Calculated properties

We ran HSE06-D3(BJ)//r2SCAN+rVV10 on the reaction O-H* + Hf(NMe2)4 → O-Hf(NMe2)3* + HNMe2 (Hf(NMe2)4 = tetrakis(dimethylamido)hafnium) at a full inhibitor layer of dichlorodimethylsilane (bound by SiMe2Cl2 + H* → SiC2H6Cl* + HCl; 2.8 per nm²) on amorphous SiO2 with 4.1 OH per nm² (1.45 nm² cell) (remark: not checked against measurements; from a constrained structure, not a true saddle; one patch of a glass that a learned potential made; the slab has a lower form) and found that its transition-state energy (relative to the separated reactants) is -0.47 eV and its activation barrier (from the adsorbed state) is 0.28 eV.
We ran HSE06-D3(BJ)//r2SCAN+rVV10 on the reaction [C4H12NSi]* + Mo(C6H6)2 → [C4H12NSi]Mo(C6H6)* + C6H6 at a full inhibitor layer of bis(dimethylamino)dimethylsilane (bound by SiMe2(NMe2)2 + H* → SiC4H12N* + C2H7N; 1.8 per nm²), less one molecule per cell, on amorphous Al2O3 with 7.2 OH per nm² (1.11 nm² cell) (remark: not checked against measurements; a structure isn't fully relaxed; an unconfirmed saddle; one patch of a glass that a learned potential made; the slab has a lower form) and found that its transition-state energy (relative to the separated reactants) is 2.13 eV.
We ran r2SCAN+rVV10 on the reaction Ru(tmm)(CO)3 → Ru(tmm)(CO)2* + CO (Ru(tmm)(CO)3 = tricarbonyl(trimethylenemethane)ruthenium) at a full inhibitor layer of pivalic acid (bound by tBuCOOH + NH2* → C5H9O2* + NH3; 3.4 per nm²), less one molecule per cell, on a-Si₃N₄ slab terminated by NH₂ (4.3 nm⁻²) and NH (4.3 nm⁻²) (in-plane cell area 1.16 nm²) (remark: not checked against measurements; an unconfirmed saddle; its edge-sharing tetrahedra may be unusually reactive; one patch of a glass that a learned potential made; the slab has a lower form) and found that its transition-state energy (relative to the separated reactants) is 2.05 eV, its activation barrier (from the adsorbed state) is 2.78 eV and its shift of the transition-state energy by the inhibitor (inhibited less uninhibited surface, each at its best site) is 1.13 eV.
When the reaction Mo(NMe2)4 → Mo(NMe2)3* + NMe2* (Mo(NMe2)4 = tetrakis(dimethylamido)molybdenum) at a full inhibitor layer of butanethiol (bound by BuSH → C4H9S* + ½ H2; 5.9 per nm²) on clean (110) facet of Mo (in-plane cell area 1.54 nm²) is calculated with optB88-vdW//r2SCAN+rVV10 (remark: not checked against measurements; a surface atom is drawn up, over an unknown barrier; from a constrained structure, not a true saddle), the transition-state energy (relative to the separated reactants) is 6.80 eV, the activation barrier (from the adsorbed state) is 7.44 eV and the shift of the transition-state energy by the inhibitor (inhibited less uninhibited surface, each at its best site) is 10.63 eV.
When the reaction [C6H5N]H* + MoCp2H2 → [C6H5N]MoH(C5H5)2* + H2 (MoCp2H2 = bis(cyclopentadienyl)dihydridomolybdenum) at a full inhibitor layer of aniline (bound by aniline → C6H6N* + ½ H2; 4.5 per nm²), less one molecule per cell, on clean TiN(100) (in-plane cell area 1.78 nm²) is calculated with rev-vdW-DF2//r2SCAN+rVV10 (remark: not checked against measurements; a higher saddle may lie on the way; a spectator ligand has slipped on or left its metal; an unconfirmed saddle), the transition-state energy (relative to the separated reactants) is 3.28 eV and the activation barrier (from the adsorbed state) is 3.67 eV.
When the reaction RuO4 → RuO3* + O* at a full inhibitor layer of pivalic acid (bound by tBuCOOH → C5H9O2* + ½ H2; 3.8 per nm²), less one molecule per cell, on clean (0001) facet of Ru (in-plane cell area 1.57 nm²) is calculated with rev-vdW-DF2//r2SCAN+rVV10 (remark: not checked against measurements; an unconfirmed saddle; other bonds change too), the transition-state energy (relative to the separated reactants) is -4.54 eV and the shift of the transition-state energy by the inhibitor (inhibited less uninhibited surface, each at its best site) is 0.00 eV.
We ran rev-vdW-DF2//r2SCAN+rVV10 on the reaction Hf(NMe2)4 → C8H23HfN4* + H* (by C-H scission; Hf(NMe2)4 = tetrakis(dimethylamido)hafnium) at a full inhibitor layer of 1-hexyne (bound by BuCCH → C6H9* + ½ H2; 5.4 per nm²) on bare W(110) (1.48 nm² cell) (remark: not checked against measurements; from a constrained structure, not a true saddle) and found that its transition-state energy (relative to the separated reactants) is 4.56 eV, its activation barrier (from the adsorbed state) is 5.11 eV and its shift of the transition-state energy by the inhibitor (inhibited less uninhibited surface, each at its best site) is 7.60 eV.
When the reaction O-H* + HfCp2Me2 → O-Hf(C5H5)2Me* + CH4 (HfCp2Me2 = bis(cyclopentadienyl)dimethylhafnium) at a full inhibitor layer of bis(dimethylamino)dimethylsilane (bound by SiMe2(NMe2)2 + H* → SiC4H12N* + C2H7N; 1.7 per nm²), less one molecule per cell, on amorphous HfO₂ surface with an OH density of 6.7 nm⁻² (in-plane cell area 1.19 nm²) is calculated with rev-vdW-DF2//r2SCAN+rVV10 (remark: not checked against measurements; one patch of a glass that a learned potential made), the transition-state energy (relative to the separated reactants) is 0.08 eV, the activation barrier (from the adsorbed state) is 1.08 eV, the shift of the transition-state energy by the inhibitor (inhibited less uninhibited surface, each at its best site) is 0.35 eV, the reaction energy (from the separated reactants to the adsorbed products) is -2.14 eV and the reaction energy (from the separated reactants to the separated products) is -1.94 eV.